First-principles data

At the WC level, ordered SrAl<sub>0.5</sub>In<sub>1.5</sub>S<sub>4</sub> (No. 6) (remark: doubtful: it includes the strain energy of another functional's geometry) shows an energy of mixing from SrIn2S4 and SrAl2S4 in the Cccm structure of 6.877 meV/atom.